* diamond cubic Si [Fd-3m], Au on Si's site next to Se on Si's site, in its lowest form at each charge: DD-r²SCAN relaxation volume (charge -1, Fermi level at the valence band top) 7.9 Å³, relaxation volume (charge -1, Fermi level at the conduction band bottom) 10.7 Å³, slope of the formation energy with tensile biaxial strain in the (001) plane (charge -1, Fermi level at the valence band top) -62 meV/%, slope of the formation energy with tensile strain under uniaxial stress along [110] (charge -1, Fermi level at the valence band top, minimum over orientations) -33 meV/%, slope of the formation energy with tensile strain under uniaxial stress along [110] (charge -1, Fermi level at the valence band top, maximum over orientations) -25 meV/%
* monoclinic Ga2O3, Ir-for-Ga substitution (IrGa), energetically preferred configuration in each charge state: DD-r²SCAN (remark: not checked against measurements) relaxation volume (charge +2, Fermi level at the valence band top) 3.2 Å³, relaxation volume (charge +2, Fermi level at the conduction band bottom) 17.5 Å³
* ferroelectric orthorhombic HfO2, Sc–Mg complex (ScHf–MgHf), energetically preferred configuration in each charge state: DD-r²SCAN (remark: not checked against measurements) relaxation volume (charge -1, Fermi level at the valence band top) 2.4 Å³, relaxation volume (charge -1, Fermi level at the conduction band bottom) 0.6 Å³, slope of the formation energy with tensile biaxial strain in the (001) plane (charge -1, Fermi level at the valence band top) 48 meV/%, slope of the formation energy with tensile strain under uniaxial stress along [100] (charge -1, Fermi level at the valence band top) 89 meV/%
* α-quartz O2Si [P3221], Zr–S complex (ZrSi–SO), energetically preferred configuration in each charge state: r2SCAN (remark: depends on the cell's size; not checked against measurements) relaxation volume (charge +2, Fermi level at the valence band top) 19.6 Å³, relaxation volume (charge +2, Fermi level at the conduction band bottom) 49.4 Å³, slope of the formation energy with tensile biaxial strain in the (001) plane (charge +2, Fermi level at the valence band top) -125 meV/%, slope of the formation energy with tensile strain under uniaxial stress along [100] (charge +2, Fermi level at the valence band top, minimum over orientations) -180 meV/%, slope of the formation energy with tensile strain under uniaxial stress along [100] (charge +2, Fermi level at the valence band top, maximum over orientations) 32 meV/%
* ordered Hf0.5Zr0.5O2 [Pc], W–Sc complex (WHf–ScHf), ordered phase of the alloy, minimum-energy defect configuration at each q: DD-r²SCAN (remark: not checked against measurements) relaxation volume (charge 0) -3.9 Å³
* NbSi2 [P6222], B bound to the Nb vacancy, B adjacent to 4 Si: r2SCAN (remark: rough, from a coarse k-mesh) relaxation volume 1.8 Å³
* Si2N2O [Cmc21], F on O's site next to F on O's site, in its lowest form at each charge: DD-r²SCAN (remark: not checked against measurements) relaxation volume (charge 0) -4.8 Å³, slope of the formation energy with tensile biaxial strain in the (001) plane (charge 0) 168 meV/%, slope of the formation energy with tensile strain under uniaxial stress along [100] (charge 0) 148 meV/%
* AsGa, Y-for-Ga substitution (YGa), energetically preferred configuration in each charge state: DD-r²SCAN relaxation volume (charge 0) 21.1 Å³, slope of the formation energy with tensile biaxial strain in the (001) plane (charge 0) -113 meV/%, slope of the formation energy with tensile strain under uniaxial stress along [110] (charge 0) -56 meV/%
* BN [F-43m], Si–O complex (SiB–ON), energetically preferred configuration in each charge state: HSE06 (remark: not checked against measurements) relaxation volume (charge 0) 9.0 Å³, slope of the formation energy with tensile biaxial strain in the (001) plane (charge 0, minimum over orientations) -471 meV/%, slope of the formation energy with tensile biaxial strain in the (001) plane (charge 0, maximum over orientations) -117 meV/%, slope of the formation energy with tensile strain under uniaxial stress along [110] (charge 0, minimum over orientations) -311 meV/%, slope of the formation energy with tensile strain under uniaxial stress along [110] (charge 0, maximum over orientations) 11 meV/%
* cubic SZn, vacancy–Na complex (VZn–NaZn), energetically preferred configuration in each charge state: r2SCAN (remark: not checked against measurements) relaxation volume (charge -1, Fermi level at the valence band top) 3.1 Å³, relaxation volume (charge -1, Fermi level at the conduction band bottom) -6.3 Å³, slope of the formation energy with tensile biaxial strain in the (001) plane (charge -1, Fermi level at the valence band top, minimum over orientations) -62 meV/%, slope of the formation energy with tensile biaxial strain in the (001) plane (charge -1, Fermi level at the valence band top, maximum over orientations) 87 meV/%, slope of the formation energy with tensile strain under uniaxial stress along [110] (charge -1, Fermi level at the valence band top, minimum over orientations) -41 meV/%, slope of the formation energy with tensile strain under uniaxial stress along [110] (charge -1, Fermi level at the valence band top, maximum over orientations) 94 meV/%
* C [Fd-3m], Al on C's site next to Sn on C's site, in its lowest form at each charge: HSE06 relaxation volume (charge 0) 23.7 Å³, slope of the formation energy with tensile biaxial strain in the (001) plane (charge 0, minimum over orientations) -1278 meV/%, slope of the formation energy with tensile biaxial strain in the (001) plane (charge 0, maximum over orientations) -1115 meV/%, slope of the formation energy with tensile strain under uniaxial stress along [110] (charge 0, minimum over orientations) -661 meV/%, slope of the formation energy with tensile strain under uniaxial stress along [110] (charge 0, maximum over orientations) -443 meV/%
* GaP, Ti in an interstitial position (Ti(i)), lowest-energy state along the hop path: r2SCAN (remark: not checked against measurements) relaxation volume (charge +1, Fermi level at the valence band top) 12.5 Å³, relaxation volume (charge +1, Fermi level at the conduction band bottom) 9.5 Å³
* CW [P-6m2], B bound to the C vacancy, B coordination: 6 W + 2 C: r2SCAN (remark: rough, from a coarse k-mesh) relaxation volume 1.8 Å³
* monoclinic O2Zr [P21/c], N–Ga complex (NO–GaZr), energetically preferred configuration in each charge state: DD-r²SCAN (remark: not checked against measurements) relaxation volume (charge +3, Fermi level at the valence band top) 3.7 Å³, relaxation volume (charge +3, Fermi level at the conduction band bottom) 4.6 Å³
* wurtzite AlN [P63mc], Be on Al's site next to a vacancy of N, in its lowest form at each charge: DD-r²SCAN (remark: not checked against measurements) relaxation volume (charge +2, Fermi level at the valence band top) 3.1 Å³, relaxation volume (charge +2, Fermi level at the conduction band bottom) 17.1 Å³, slope of the formation energy with tensile biaxial strain in the (001) plane (charge +2, Fermi level at the valence band top) 75 meV/%, slope of the formation energy with tensile strain under uniaxial stress along [100] (charge +2, Fermi level at the valence band top, minimum over orientations) 15 meV/%, slope of the formation energy with tensile strain under uniaxial stress along [100] (charge +2, Fermi level at the valence band top, maximum over orientations) 50 meV/%
* tetragonal GeO2, vacancy–Sb complex (VGe–SbGe), energetically preferred configuration in each charge state: HSE06 (remark: not checked against measurements) relaxation volume (charge -2, Fermi level at the valence band top) 12.5 Å³, relaxation volume (charge -2, Fermi level at the conduction band bottom) -4.4 Å³